AuSiAs (space group #160) by DFT-r2SCAN (remark: doubtful) -> hole mass (harmonic mean over directions) 0.260 m_e
AlWN₃ (space group #11) by DFT-r2SCAN -> hole mass (harmonic mean over directions) 1.131 m_e, shear modulus (Hill average) 39.82 GPa, Young's modulus (Hill average) 98.16 GPa, Poisson's ratio (Hill average) 0.233, longitudinal speed of sound in a polycrystal 4.210 km/s
ScSi₂TaO₈ (space group #82) by r2SCAN+rVV10 -> hole mass (harmonic mean over directions) 1.493 m_e
Ba2HfPtO6 (space group Fm-3m) by WC -> hole mass (harmonic mean over directions) 1.867 m_e
KLi₂Bi (space group #59) by DFT-PBEsol -> hole mass (harmonic mean over directions) 0.155 m_e, shear modulus (Hill average) 10.71 GPa, Young's modulus (Hill average) 26.28 GPa, Poisson's ratio (Hill average) 0.227, longitudinal speed of sound in a polycrystal 2.807 km/s
HfGeO₄ (space group #47) by MN15-L -> hole mass (harmonic mean over directions) 1.924 m_e
SrSc2ZrO6 (space group P-3m1) by DFT-PBEsol (remark: doubtful) -> hole mass (harmonic mean over directions) 1.767 m_e
CsLiMgO2 (space group C2/m) by DFT-r2SCAN (remark: doubtful) -> hole mass (harmonic mean over directions) 3.334 m_e
InGeAsS (space group #156) by rev-vdW-DF2 -> hole mass (harmonic mean over directions) 0.252 m_e, shear modulus (Hill average) 20.15 GPa, Young's modulus (Hill average) 49.73 GPa, elastic constant C11 93.69 GPa, elastic constant C12 22.37 GPa
HfVI₆ (space group #162) by v2-sregTM (remark: not the ground state) -> hole mass (harmonic mean over directions) 1.349 m_e, largest spin moment on one atom 2.460 μB
Rb₂MgI₃Cl (space group #71) by AK13 (remark: doubtful) -> hole mass (harmonic mean over directions) 3.903 m_e
La₅AgS₈ (space group #216) by TASK -> hole mass (harmonic mean over directions) 2.432 m_e
Na₂MgC₂O₆ (space group #166) by TPSS -> hole mass (harmonic mean over directions) 1.746 m_e
As₄Se₃SBr₄ (space group #8) by rVV10 -> hole mass (harmonic mean over directions) 1.875 m_e, shear modulus (Hill average) 11.57 GPa, Young's modulus (Hill average) 30.16 GPa, highest zone-centre vibration of the computed cell 281.0 cm⁻¹, energy of mixing from AsSeBr and AsSBr in the P21/m structure 1.164 meV/atom, Poisson's ratio (Hill average) 0.304
K₂Rb₂SeTe (space group #160) by AM05 (remark: doubtful) -> hole mass (harmonic mean over directions) 2.642 m_e
Cd₂Pb₂SSe₃ (space group #156) by LAK -> hole mass (harmonic mean over directions) 0.839 m_e
Sr₃Zn₃Bi₂AsH₃ (space group #146) by LDA+U -> hole mass (harmonic mean over directions) 0.574 m_e, energy of mixing from SrZnBiH and SrZnAsH in the P3m1 structure 8.344 meV/atom
Mg₃CdO₄ (space group #166) by rSCAN (remark: doubtful) -> hole mass (harmonic mean over directions) 0.997 m_e
Li₄RaSb₂ (space group #166) by DFT-PBEsol -> hole mass (harmonic mean over directions) 0.321 m_e, shear modulus (Hill average) 23.00 GPa, Young's modulus (Hill average) 54.99 GPa, elastic constant C11 68.93 GPa, elastic constant C12 12.72 GPa
CaGeF₆ (space group #225) by DFT-PBEsol (remark: doubtful) -> hole mass (harmonic mean over directions) 4.466 m_e
RbKH₂Cl₄ (space group #97) by r2SCAN+D4 (remark: doubtful) -> hole mass (harmonic mean over directions) 1.493 m_e
B₃PAsSb (space group #156) by TASK -> hole mass (harmonic mean over directions) 0.221 m_e
Na₂LiSb (space group #194) by LDA (VWN) -> hole mass (harmonic mean over directions) 0.299 m_e
BeCd₃Se₄ (space group #121) by DFT-PBEsol -> hole mass (harmonic mean over directions) 0.232 m_e, shear modulus (Hill average) 21.13 GPa, Young's modulus (Hill average) 56.51 GPa, elastic constant C11 76.20 GPa, elastic constant C12 49.00 GPa